Simulation summary

Crystal  System  Method  Distance from Sc to As (the 4 nearest As) [Å]  Stretching force constant between Sc and As (the 4 nearest As) [eV/Å²]
zinc-blende GaAs  Sc_Ga defect, charge state q = 0  DFT (r2SCAN)  2.59  6.8